First-principles data

crystal, space group, method, result
ZrRh5In2, I4/mmm, r²SCAN, Zr 4d partial density of states at the Fermi level per eV per Zr atom 0.35; Rh 4d partial density of states at the Fermi level per eV per Rh atom 0.89; In 5s partial density of states at the Fermi level per eV per In atom 0.023; In 5p partial density of states at the Fermi level per eV per In atom 0.16
Na2MnRuO6, P21/c, r²SCAN+U, Mn 3d partial density of states at the Fermi level per eV per Mn atom 0.15; Ru 4d partial density of states at the Fermi level per eV per Ru atom 1.16; O 2p partial density of states at the Fermi level per eV per O atom 0.33
Pd3Pt2Ag3, Immm, r²SCAN, Pd 4d partial density of states at the Fermi level per eV per Pd atom 0.72; Pt 5d partial density of states at the Fermi level per eV per Pt atom 1.02; Ag 4d partial density of states at the Fermi level per eV per Ag atom 0.12
CaRhAs2, P4/nmm, r²SCAN, Ca 3d partial density of states at the Fermi level per eV per Ca atom 0.30; Rh 4d partial density of states at the Fermi level per eV per Rh atom 0.78; As 4s partial density of states at the Fermi level per eV per As atom 0.022; As 4p partial density of states at the Fermi level per eV per As atom 0.41
ScCo4Ru, F-43m, r²SCAN, Sc 3d partial density of states at the Fermi level per eV per Sc atom 0.31; Co 3d partial density of states at the Fermi level per eV per Co atom 0.52; Ru 4d partial density of states at the Fermi level per eV per Ru atom 0.62
LuCuIn, P-62m, r²SCAN, Lu 5d partial density of states at the Fermi level per eV per Lu atom 0.49; Lu 4f partial density of states at the Fermi level per eV per Lu atom 0.001; Cu 3d partial density of states at the Fermi level per eV per Cu atom 0.058; In 5s partial density of states at the Fermi level per eV per In atom 0.020; In 5p partial density of states at the Fermi level per eV per In atom 0.26
La5Ni2Ge, I4/mcm, r²SCAN, La 5d partial density of states at the Fermi level per eV per La atom 0.77; La 4f partial density of states at the Fermi level per eV per La atom 0.076; Ni 3d partial density of states at the Fermi level per eV per Ni atom 0.28; Ge 4s partial density of states at the Fermi level per eV per Ge atom 0.027; Ge 4p partial density of states at the Fermi level per eV per Ge atom 0.22
ScZr12In3, P4/mmm, r²SCAN, Sc 3d partial density of states at the Fermi level per eV per Sc atom 0.86; Zr 4d partial density of states at the Fermi level per eV per Zr atom 1.01; In 5s partial density of states at the Fermi level per eV per In atom 0.032; In 5p partial density of states at the Fermi level per eV per In atom 0.30
Ag5Zn4Sn, P4/mmm, r²SCAN, Ag 4d partial density of states at the Fermi level per eV per Ag atom 0.037; Zn 3d partial density of states at the Fermi level per eV per Zn atom 0.004; Sn 5s partial density of states at the Fermi level per eV per Sn atom 0.077; Sn 5p partial density of states at the Fermi level per eV per Sn atom 0.34
La2Rh5B4, Fmmm, r²SCAN, La 5d partial density of states at the Fermi level per eV per La atom 0.58; La 4f partial density of states at the Fermi level per eV per La atom 0.091; Rh 4d partial density of states at the Fermi level per eV per Rh atom 0.30; B 2p partial density of states at the Fermi level per eV per B atom 0.16
Ru4RhPt, C2/m, r²SCAN, Ru 4d partial density of states at the Fermi level per eV per Ru atom 0.93; Rh 4d partial density of states at the Fermi level per eV per Rh atom 0.93; Pt 5d partial density of states at the Fermi level per eV per Pt atom 0.52
Ca2PdPt3Ga4, P-4m2, r²SCAN, Ca 3d partial density of states at the Fermi level per eV per Ca atom 0.40; Pd 4d partial density of states at the Fermi level per eV per Pd atom 0.29; Pt 5d partial density of states at the Fermi level per eV per Pt atom 0.28; Ga 4s partial density of states at the Fermi level per eV per Ga atom 0.066; Ga 4p partial density of states at the Fermi level per eV per Ga atom 0.51